{"compound": "Ba2CaWS6", "space_group": "I4/m, tetragonal", "method": "HSE06@PBE", "calculated band gap Eg [eV]": 1.22}
{"compound": "Ga3AlP3As", "space_group": "Cm", "system": "-1.5% biaxial strain in the (010) plane", "method": "HSE06@PBE", "calculated band gap Eg [eV]": 1.92}